{"compound": "Zr2TaRu6In3", "space_group": "Cmmm", "method": "r²SCAN+SOC", "N(E) within ~0.4 eV of EF [states/eV per atom]": 0.478}
{"compound": "WNi4", "space_group": "I4/m", "method": "LDA", "N(E) within ~0.4 eV of EF [states/eV per atom]": 0.946}
{"compound": "Zr4SiGe", "space_group": "Imma", "method": "PBEsol", "N(E) within ~0.4 eV of EF [states/eV per atom]": 0.697, "VRH shear modulus G [GPa]": 59.93, "isotropic Young's modulus in the Voigt–Reuss–Hill (VRH) scheme [GPa]": 155.3, "ν_VRH": 0.295, "longitudinal sound velocity vl (polycrystalline) [km s⁻¹]": 5.557, "transverse wave speed cT in a polycrystalline solid [km s⁻¹]": 2.995}
{"compound": "La3PSe2", "space_group": "C2/m, #12", "method": "PBEsol", "N(E) within ~0.4 eV of EF [states/eV per atom]": 0.472}
{"compound": "Nb3WS8", "space_group": "R3m, #160", "method": "r²SCAN+D3(BJ)", "N(E) within ~0.4 eV of EF [states/eV per atom]": 0.529}
{"compound": "Ti3Mo2Si3C8", "space_group": "P3m1, #156", "method": "PBEsol", "N(E) within ~0.4 eV of EF [states/eV per atom]": 0.344, "C11 [GPa]": 300.0, "C12 [GPa]": 172.2, "C13 [GPa]": 120.4, "C33 [GPa]": 386.6, "C44 [GPa]": 4.12}
{"compound": "ScPdAgZn", "space_group": "Imm2, #44", "method": "PBEsol", "N(E) within ~0.4 eV of EF [states/eV per atom]": 0.541}
{"compound": "La3Zn3SiGe2", "space_group": "R32, #155", "method": "r²SCAN+SOC", "N(E) within ~0.4 eV of EF [states/eV per atom]": 0.582, "enthalpy of mixing ΔH_mix from the P-6m2 end members LaZnSi and LaZnGe [meV/atom]": -0.811}
{"compound": "Sr4Sc4In3Ga", "space_group": "I4mm, #107", "method": "r2SCAN", "N(E) within ~0.4 eV of EF [states/eV per atom]": 0.597, "frequency of the highest optical mode at Γ in the computed cell [cm-1]": 232.0, "enthalpy of mixing ΔH_mix from the P4/nmm end members SrScIn and SrScGa [meV/atom]": 4.391}
{"compound": "Ta2Au", "space_group": "Fmmm", "method": "vdW-DF-cx", "N(E) within ~0.4 eV of EF [states/eV per atom]": 0.656}
{"compound": "Mn4Fe2Si3Ge3", "space_group": "Imm2, #44", "method": "HSE12", "N(E) within ~0.4 eV of EF [states/eV per atom]": 0.273, "spin polarisation of the electronic states near the Fermi level [%]": 5.55, "maximum local spin moment [μ_B]": 3.213}
{"compound": "PtRhB2", "space_group": "F222, #22", "method": "HISS+SOC", "N(E) within ~0.4 eV of EF [states/eV per atom]": 0.297}
{"compound": "MoVC", "space_group": "I-42d", "system": "on the lattice of TiVC", "method": "PBEsol", "N(E) within ~0.4 eV of EF [states/eV per atom]": 0.727}
{"compound": "RhPtNi2Cu4", "space_group": "Fmm2, #42", "method": "HSE06", "N(E) within ~0.4 eV of EF [states/eV per atom]": 0.382, "spin polarisation of the electronic states near the Fermi level [%]": -32.04, "maximum local spin moment [μ_B]": 1.085, "enthalpy of mixing ΔH_mix from the Pmm2 end members PtNiCu2 and RhNiCu2 [meV/atom]": 7.592}
{"compound": "Al5InAs6", "space_group": "P-31m, #162", "system": "-1% [1-100] uniaxial strain", "method": "BEEF-vdW", "N(E) within ~0.4 eV of EF [states/eV per atom]": 0.338, "strain energy [meV/atom]": 0.314, "uniaxial stress (tension positive) [GPa]": -0.645}
{"compound": "Nb2VMn3", "space_group": "P4/mmm, #123", "method": "HSE06", "N(E) within ~0.4 eV of EF [states/eV per atom]": 0.244}